| Compound | Symmetry | System | Functional | Remark | Result |
|---|---|---|---|---|---|
| Nb in place of one Ta atom in the top plane of the Ta(110) surface | - | - | BEEF-vdW on rescaled rev-vdW-DF2 geometries | the same calculation in rev-vdW-DF2 missed its lab check on pure metals | substitution energy of Nb for Ta relative to bulk Nb and bulk Ta -0.22 eV; E<sub>seg</sub> (vs. equivalent site 4.6 Å deep, negative when this site is preferred) -0.21 eV |
| β-Ga2O3 | C2/m | C on O's site next to Li on Ga's site, charge +1, spin 1/2, on the Ga site with 6 O at a mean 2.00 Å and the O site with 4 Ga at a mean 2.01 Å, about Cs symmetry, nucleus: Ga with 4 O at 1.82 to 1.90 Å, 2.94 Å from the atom with the most spin, mean of 2 alike | DD-PBE0 on HSE06 geometries | this charge is never the stable one; the isotropic part lacks core polarization | A<sub>iso</sub>(⁶⁹Ga) 129 MHz; dipolar hyperfine coupling T(⁶⁹Ga) (A∥ = A<sub>iso</sub> + 2T) 6.44 MHz |
| Cu-Al compound Cu<sub>3</sub>Al | Pmmn | free-standing (100) nanofilm (thickness 0.84 nm), 4-layer slab (a shorter than b), T = 300 K, transport along [001] | r2SCAN | not checked against measurements | ballistic conductance per unit width at E − E<sub>F</sub> = -0.2 eV 9.51 G₀/nm; ballistic conductance per unit width at E − E<sub>F</sub> = -0.1 eV 9.38 G₀/nm; ballistic conductance per unit width at E − E<sub>F</sub> = +0.1 eV 10.3 G₀/nm; ballistic conductance per unit width at E − E<sub>F</sub> = +0.2 eV 9.96 G₀/nm |
| deprotonation of aqueous [Rh(NH<sub>3</sub>)(H<sub>2</sub>O)<sub>5</sub>]³⁺ to give [Rh(NH<sub>3</sub>)(OH)(H<sub>2</sub>O)<sub>4</sub>]²⁺ and H⁺ | - | - | ωB97M-V/C-PCM//B3LYP-D4 with no outer waters and a literature proton hydration energy | the same calculation in ωB97M-V/SMD missed its lab check | negative base-10 logarithm of the acid dissociation constant at 25 °C -11.9 |
| gas-phase protolysis Mo((CH3)3CN)2Cl2 + HI → Mo((CH3)3CN)2ClI + HCl | - | - | ωB97X-D3(BJ) | - | reacting Mo-Cl bond length in reactant 1 2.29 Å; first-reactant Mayer bond order for the Mo–Cl bond that undergoes reaction 0.93; Mo Hirshfeld charge (first reactant) 0.70 e; second reactant's reacting H–I bond length 1.61 Å; Mayer bond order of the reacting H-I bond in the second reactant 0.99 |
| thermal ALD of MoSi2 on Si-terminated hexagonal MoSi2(10-11) from MoH2Cp2, then SiH3Cl | - | doses: 10 Pa for 2 s then 100 Pa for 10 s, with 5 s purges | a mean-field microkinetic model on rev-vdW-DF2 (worse than guessing on published processes) | this model missed its lab check; growth from the precursor alone may be false; the model has no sink for the precursor's carbon, so any that stays limits growth; some by-products' volatility is assumed; no growth of MoSi2, with solid SiC favoured; that may be false, as this functional puts deposition too far uphill | net growth per cycle (GPC) of Mo at 200 °C 0.00 atoms/nm²; net growth per cycle (GPC) of Si at 200 °C 0.00 atoms/nm²; net growth per cycle (GPC) of Mo at 300 °C 0.00 atoms/nm²; net growth per cycle (GPC) of Si at 300 °C 0.00 atoms/nm²; net growth per cycle (GPC) of Mo at 400 °C 0.00 atoms/nm²; net growth per cycle (GPC) of Si at 400 °C 0.00 atoms/nm² |
| beta-Si<sub>3</sub>N<sub>4</sub> | P6<sub>3</sub>/m | Mg<sub>Si</sub>-P<sub>Si</sub> associate, charge 0, spin 1/2, about C1 symmetry, nucleus: N with 3 Si at 1.74 to 1.77 Å, 2.81 Å from the atom with the most spin | r2SCAN on HSE06 geometries | - | quadrupolar coupling constant C<sub>Q</sub> for nitrogen-14 -1.23 MHz; Voronoi spin population of the atom 0.117 electrons |
| unsupported 6-cation-layer HfO<sub>2</sub> (001) slab cleaved from the antipolar Pbca phase | - | 10.0 × 5.2 × 5.0 Å cell setting, adsorbate-free, 2 Hf-site Al dopant(s) and 1 vacant O site(s) per 52 Å² cell, dopants at mid-thickness | r2SCAN+rVV10 | not checked against measurements; the doped film is only metastable; the k-mesh can miss a band edge | higher of the two faces' vacuum levels minus the valence band edge energy 7.09 eV; IP (surface with the lower vacuum level) 6.67 eV; χ (face with higher E<sub>vac</sub>) 3.46 eV; E<sub>EA</sub> on the low-vacuum-level side of the slab 3.04 eV; calculated band-gap energy (counting any surface states) 3.63 eV |
| Mo<sub>3</sub>Si (molybdenum silicide) | Pm-3n | Ir<sub>Mo</sub> | optB86b-vdW on r2SCAN geometries | not checked against measurements | dissolution energy of Ir with elemental bulk Ir and Mo as reference states 0.87 eV |
| amorphous InGaZnO4 (cooled at 3 K/ps) | - | In atom (bonded to 5 O; 3.53 Å from the defect) at an O vacancy holding one H (charge -1; as H on metal; the missing O was bonded to 2 In and 1 Zn; nearest metals In at 1.8 Å, In at 1.9 Å, Zn at 2.2 Å, Ga at 3.3 Å and Zn at 3.5 Å) | r2SCAN | not checked against measurements; a learned potential made the glass; it may ionize in a larger cell; metals trap two of the electrons, and in HSE06 such forms are almost never as stable as charge +1; without the cell's charged background, about 0.2 eV higher per unit of positive charge; with the core hole its sign may differ | initial-state indium 1s core-electron binding energy minus its mean value in the film without defects -0.12 eV; change in the atom's initial-state In 1s binding energy on introducing the defect -0.10 eV |
| a-GaZnO (Ga:Zn = 1:5) | - | O atom (bonded to 1 Ga and 3 Zn; 2.90 Å from the defect) at an O vacancy holding one H (charge +1; as H on metal; the missing O was bonded to 1 Ga and 2 Zn; nearest metals Ga at 1.7 Å, Zn at 1.9 Å, Zn at 2.1 Å, Ga at 3.2 Å and Zn at 3.2 Å) | HSE06 on r2SCAN geometries | such values missed their lab check; a learned potential made the glass | ¹⁷O quadrupole coupling constant (C_Q) -2.09 MHz |
| a-InZnO (In:Zn = 1:2) | - | In atom (neighbours O at 2.06, 2.10, 2.12, 2.18 and 2.23 Å; nearest metal Zn at 3.11 Å; 2.41 Å from the defect) at an O vacancy holding one H (charge 0; as H on metal; the missing O was bonded to 1 In and 3 Zn; nearest metals Zn at 2.0 Å, Zn at 2.3 Å, Zn at 2.3 Å, In at 2.4 Å and Zn at 2.7 Å) | LAK on r2SCAN geometries | not checked against measurements; a learned potential made the glass; it may ionize in a larger cell; the isotropic part lacks core polarization; this form is never the stable one in HSE06 | isotropic part of the ¹¹⁵In hyperfine tensor -5.9 MHz; ¹¹⁵In HFCC (smallest-magnitude principal component) 1.6 MHz; second-strongest principal hyperfine coupling to the indium-115 nucleus -8.6 MHz; largest-magnitude principal value of the ¹¹⁵In hyperfine tensor -10.8 MHz |
| Si(100)-(2×1), with one H on each dimer atom | - | band of the C-C stretch of CH3 bonded to C (mixed with the rock of CH3 bonded to C; the highest in wavenumber of 3 such; one mode per cell) at the reacting site after the step Si-H* + Hf(NEtMe)4 → Si-Hf(NEtMe)3* + HNEtMe, 1.2 nm² cell | r2SCAN+rVV10 | the product may have lower forms | harmonic frequency ω 1073 cm-1 |
| F_O in amorphous In-Ga-Zn-O (In:Ga:Zn = 1:3:2) | - | O site, originally CN = 3 with r(O–Ga) = 1.87, 1.87, 1.88 Å, E<sub>C</sub> − E<sub>F</sub> = 0, w.r.t. ½F<sub>2</sub> and ½O<sub>2</sub> | HSE06 | a learned potential made the glass; not checked against measurements; one site in one model | formation energy in charge state +1 0.21 eV |
| diffusion of the pair of substitutional Ta and a vacancy on Al sites along the (211) twin boundary in θ-CuAl2 | - | - | PBEsol | not checked against measurements | E<sub>segr</sub> vs the same defect in bulk CuAl<sub>2</sub> (<0 = bound) -0.46 eV |
| hexagonal La<sub>2</sub>O<sub>3</sub> | - | Hf<sub>La</sub>-Va<sub>O</sub> associate, charge -2, spin 3/2, on the O site with 4 La at a mean 2.39 Å, about C3v symmetry, nucleus: La with 7 O at 2.36 to 2.80 Å, 3.69 Å from the atom with the most spin | HSE06 | hardly checked against measurements for such a metal; the ground state is unsure; the orbital term is left out, and may be large; the isotropic part lacks core polarization | ¹³⁹La A-tensor principal component (smallest in magnitude) 51.1 MHz; ¹³⁹La A-tensor principal component (intermediate in magnitude) 51.1 MHz; ¹³⁹La A-tensor principal component (largest in magnitude) 71.5 MHz |
| unmodified rhodium (111) | - | ordered monolayer of the phosphonic acid C8H19O3P (R-PO(OH)2 → RPO3* + H2, R = octyl), 3.22 molecules/nm², 1 per cell | rev-vdW-DF2 | this kind of calculation missed its lab check | monolayer thickness (top atom of the uncoated surface to top atom of the molecules, excluding H) 9.5 Å |
| Pca21 Hf<sub>0.5</sub>Zr<sub>0.5</sub>O<sub>2</sub> with Se replacing 6.25% of the anions | - | σ = 0, Hf<sub>16</sub>Zr<sub>16</sub>O<sub>60</sub>Se<sub>4</sub> SQS (one configuration), monodomain, direction 1 = longest axis, direction 3 = +P defined from the fluorite structure | HSE06 | not checked against measurements | stiffness tensor element c<sub>44</sub> 50 GPa; stiffness tensor element c<sub>55</sub> 74 GPa; stiffness tensor element c<sub>66</sub> 96 GPa |
| single Cu adatom at an A step (with a square microfacet) of Mg(0001) | - | - | transition-state theory on r2SCAN+rVV10 | this method missed its lab check on barriers; the adatom is metastable, as it's lower once it enters or rearranges the surface; only a scale, as the barrier is under 3 kT | k<sub>terrace</sub> per path for hopping (T = 25 °C) 1.8e+11 s⁻¹; k<sub>terrace</sub> per path for hopping (T = 100 °C) 2.6e+11 s⁻¹; k<sub>terrace</sub> per path for hopping (T = 250 °C) 4e+11 s⁻¹; k<sub>terrace</sub> per path for hopping (T = 400 °C) 5.1e+11 s⁻¹ |
| AlN (aluminum nitride) | - | Ti<sub>Al</sub>-Zr<sub>Al</sub> associate, charge -1, spin 1/2, about Cs symmetry, nucleus: Ti with 4 N at 2.01 to 2.09 Å, part of the defect, 2.66 Å from the atom with the most spin | r2SCAN on HSE06 geometries | transition-metal guests' couplings missed their lab check; the ground state is unsure; in a test radical the isotropic part was over 25% off the all-electron value | isotropic hyperfine parameter a for ⁴⁷Ti -3.32 MHz; ⁴⁷Ti anisotropic hyperfine coupling b (A∥ = a + 2b) -5.96 MHz |
| In-Ga-Zn oxide (amorphous, 1:4:1 metal atomic ratio) | - | O atom (bonded to 1 In, 2 Ga and 1 Zn; 2.68 Å from the defect) at an O vacancy holding one H (charge +1; as H on metal; the missing O was bonded to 2 Ga; nearest metals Ga at 1.8 Å, Ga at 2.4 Å, Zn at 2.7 Å, Ga at 2.9 Å and Zn at 3.0 Å) | r2SCAN | not checked against measurements; a learned potential made the glass; without the cell's charged background, about 0.2 eV higher per unit of positive charge; with the core hole its sign may differ | initial-state oxygen 1s core-electron binding energy minus its mean value in the film without defects 0.13 eV; change in the atom's initial-state O 1s binding energy on introducing the defect 0.10 eV |
| amorphous In-Ga-Zn oxide (In:Ga:Zn = 10:1:1) | - | O atom (bonded to 3 In; 3.15 Å from the defect) at an O vacancy (charge +2; the missing O was bonded to 4 In; nearest metals In at 2.2 Å, In at 2.4 Å, In at 2.7 Å, In at 2.8 Å and In at 3.5 Å) | HSE06 on r2SCAN geometries | such values missed their lab check; a learned potential made the glass | ¹⁷O quadrupole coupling constant (C_Q) 5.22 MHz |
| theta-Al<sub>2</sub>O<sub>3</sub> | - | F<sub>O</sub>-Mg<sub>Al</sub> associate, charge +1, spin 1/2, on the O site with 3 Al at a mean 1.83 Å and the Al site with 6 O at a mean 1.93 Å, about C1 symmetry, nucleus: O with 3 Al at 1.77 to 1.87 Å, 2.63 Å from the atom with the most spin | r2SCAN on HSE06 geometries | HSE06, which gave the structure, may spread the hole too far; in a test radical the isotropic part was over 25% off the all-electron value | isotropic ¹⁷O HFCC -13.0 MHz; A<sub>dip</sub>(¹⁷O) (A∥ = A<sub>iso</sub> + 2A_dip) -12.8 MHz |
| zinc blende SiGe | F-43m | interstitial vanadium, atomically ordered alloy, net charge +2, electron spin 3/2, point symmetry close to -43m | PBEsol on HSE06 geometries | - | total spin population on the Ge atoms 0.73 electrons; total spin population on the Si atoms 0.38 electrons; total spin population on the V atoms 1.89 electrons |
| a-GaF<sub>3</sub> | - | ligand transfer F* + Si(CH3)4 → CH3* + SiF(CH3)3, which hands CH3 to a top Ga atom (originally bonded to 5 F), 1.39 nm² supercell | RPBE//r2SCAN+rVV10 | not checked against measurements; one site of one small amorphous model; the product has a lower form | ΔE<sub>rxn</sub> (separated reactants → separated products) 0.31 eV; desorption energy of the gaseous reaction product -0.04 eV |
| reactant complex of the gas-phase addition MoO2Cl2 + SiH3N(CH3)2 → MoO(N(CH3)2)(SiH3O)Cl2 | - | multiplicity = 1 | PBE0-D3(BJ)//ωB97X-D3(BJ) | not checked against measurements | H<sub>rel</sub> (298 K, separated reactants as zero) -58.0 kJ/mol |
| Ni(tmeda)Cl<sub>2</sub>(ads) + AlH<sub>2</sub>(ads) → Ni(tmeda)Cl(ads) + AlH<sub>2</sub>Cl(ads) on Ni<sub>2</sub>Al<sub>3</sub>(10-11) with Al termination | - | tmeda: tetramethylethylenediamine | r2SCAN+rVV10//rev-vdW-DF2 | the same calculation in rev-vdW-DF2 missed its lab check; a lower path, on which other bonds change too, may exist | activation energy relative to the separately adsorbed reactants 0.69 eV |
| GaN(0001), with OH on three in four of the top Ga atoms and H2O on the rest | - | band of the torsion of OH bonded to Ga (mixed with the Ga-O stretch of OH bonded to Ga; the highest in wavenumber of 4 such; one mode per cell), 1.0 nm² cell | rev-vdW-DF2 | not checked against measurements; the slab has an unscreened polarization field | IR intensity per cell with the field normal to the surface 2.5 km/mol |
| gas-phase reaction of RhCl(CO) with H<sub>2</sub>S giving the oxidative-addition product RhH(SH)Cl(CO) | - | - | PBE0-D3(BJ)//ωB97X-D3(BJ) | the same calculation in ωB97M-V missed its lab check on activation energies | activation enthalpy ΔH‡ at 298 K for the triplet pathway from isolated reactants 21.2 kJ/mol |
| W-substituted TiO<sub>2</sub> (rutile phase, 2 W replacing Ti, 1 Ti vacancy, 16 f.u. cell) | - | most favourable arrangement found, vanishing stress tensor, Fmm2, reference rutile cell axes with a ≤ b | PBEsol | the same calculation in r2SCAN+rVV10 missed its lab check; functionals disagree on whether it's polar; the cell is polar, so this may be a frozen ferroelectric's response; undoped rutile TiO2 comes out much too soft | soft-mode wavenumber along a 45 cm-1; soft-mode frequency along the b axis 45 cm-1; ω<sub>soft</sub> (E ∥ c) 49 cm-1; Δε<sub>soft</sub>/ε<sub>ion</sub> along a 0.29; soft-mode fraction of the ionic dielectric constant along b 0.29; fraction of the c-axis ionic permittivity due to the soft mode 0.82 |
| interstitial H in amorphous In-Si-O with an In/Si atomic ratio of 14/1 | - | site-averaged | HSE06 (relaxed in HSE06) | a learned potential made the glass; not checked against measurements; the RPA puts such levels lower in energy; some of its traps are shallow in r2SCAN, and may ionise in a larger cell | (+/−) transition level below the conduction band -1.18 eV; energy of the conduction band minimum relative to the (+1/-1) transition level, after any downhill hop at each charge -1.18 eV |
| fluorinated rutile SnO<sub>2</sub>(110) (9.3 F/nm²) | - | reaction Sn(SCH3)2* + 2 F* → Sn vacancy + SnF2(SCH3)2(g) at a top Sn atom (originally bonded to 5 O and 1 F), 1.29 nm² supercell | HSE06-D3(BJ)//r2SCAN+rVV10 | not checked against measurements; a state may be metastable; sensitive to the slab's thickness | energy required for desorption of the etch product 3.44 eV |